BEEF-vdW gives Y2Ni2Cu3 (C2/m) (remark: doubtful: it includes the strain energy of another functional's geometry) an enthalpy of formation of -0.28 eV per atom. DFT-PBEsol predicts that LaAu$_2$Ag$_2$(101) (I4/mmm) (t$_{film}$ = 11.5 Å) has an E$_{vac}$ − E$_F$ of 4.26 eV. DFT-HSE06 gives a Ru substitutional on Pd in TiPdGe (P31m) (sublattice concentration 1/9) a substitution energy of 0.19 eV. DFT-PBEsol predicts that TaV$_2$N (C2/m) has a mean atomic volume of 12.1 Å^3/atom. r2SCAN+SOC gives a neutral Mo vacancy in Ta3Mo (P-1) (32-atom cell, Ta-rich) (remark: doubtful: it includes the strain energy of another functional's geometry) a ΔE$_f$ of 3.55 eV. DFT (LDA) predicts that As substituting for P (site 1 of 2) in Cu3P2O8 (R3) (1 in 4) (remark: not the ground state) has a total magnetic moment per cell of 0.000 μB and a max. atomic spin moment m$_s$ of 0.000 μB. HLE16 gives the (100) surface of InGa2P2Sb (Imm2) (8.1 Å film) an ionisation energy of 6.05 eV. r2SCAN+SOC gives BaMgAu (P4/nmm) a DOS near E$_F$ (about ±0.2 eV) of 0.709 states/eV per atom. DFT-HSE06 gives Sn$_4$S$_4$Se$_3$Te (Cm) a calculated widest gap in the density of states around E$_F$ of 0.769 eV and a calculated gap between the highest occupied and lowest unoccupied levels of 0.769 eV. PBEsol+DMFT predicts that VIn$_{15}$Se$_{16}$ (P3m1) has a largest long-lived d-shell local moment in the paramagnetic state of 2.221 μB and a largest instantaneous d-shell magnetic moment of 2.529 μB. DFT-PBEsol gives TaNbMnB$_4$(010) (Imm2) (t$_{film}$ = 4.8 Å) an average distance from each atom to its closest neighbor of 1.977 angstrom, a slab thickness between the outermost nuclei of 3.218 angstrom and a shortest interatomic distance of 1.745 angstrom. PET-OMat-S (machine-learned potential) gives Hf$_4$CuZn(101) (P4/mcc) (t$_{film}$ = 3.9 Å) a specific surface energy of 1.66 J/m². DFT-HSE06 gives the (100) surface of CsK2AsO4 (I-42m) (15.9 Å film) an average distance from each atom to its closest neighbor of 2.091 angstrom, a slab thickness between the outermost nuclei of 14.27 angstrom and a shortest interatomic distance of 1.680 angstrom. r2SCAN+D4 gives Rb$_2$TeO$_2$F$_4$(110) (C2/m) (t$_{film}$ = 5.2 Å) a specific surface energy of 0.27 J/m². r2SCAN+D3(BJ) predicts that neutral interstitial Sn in ZrSnS$_4$ (C2/m) (36-atom supercell, referenced to the pure elements) has a ΔE$_f$ of 0.91 eV. r2SCAN+rVV10 gives TaPd$_9$Ga$_2$ (P4/mmm) a DOS near E$_F$ (about ±0.4 eV) of 0.433 states/eV per atom. TASK predicts that FePdSb$_4$ (P2$_1$/c) has a calculated E$_g$ of 0.00 eV. HSE12 predicts that Ta$_4$GaB(101) (P4/mcc) (t$_{film}$ = 9.6 Å) has an E$_{vac}$ − E$_F$ of 3.78 eV. BEEF-vdW gives an Al substitutional on Si (site 1 of 4) in HfW$_2$TiSi$_4$ (Pm) (sublattice concentration 1/16) a DOS near E$_F$ (about ±0.4 eV) of 0.512 states/eV per atom. DFT-HSE06 gives WAgCu (I4mm) a DOS near E$_F$ (about ±0.2 eV) of 0.470 states/eV per atom and a mean Fermi velocity ⟨v$_F$⟩ of 5.862 10⁵ m/s. MEAM (force field) predicts that the (010) surface of Cr4Ni (Fmmm) (7.7 Å film) has a specific surface energy of 2.13 J/m². DFT-r2SCAN predicts that the (11-20) surface of MnFeNi2 (R3m) (6.1 Å film) (remark: doubtful) has an E$_{vac}$ − E$_F$ of 3.98 eV. DFT-r2SCAN gives a Se substitutional on Cl (site 5 of 6) in Li$_2$AgMnCl$_6$ (P1) (x_Se = 5.56%) (remark: doubtful) a lattice parameter along the a axis of 6.297 angstrom, a cell length b of 6.367 angstrom, a c-axis length of 6.840 angstrom, an average distance from the dopant site to its 4 nearest neighbors of 2.635 angstrom and a relative change in mean atomic volume of 0.452 %. r2SCAN+SOC gives LaY$_5$Al$_4$ (P4/mmm) a DOS near E$_F$ (about ±0.4 eV) of 0.640 states/eV per atom.